First-principles data

crystal & symmetry & method & E_form [eV/atom] \\
\hline
IrNi2ZnB & P4/mmm & PBEsol & -0.17 \\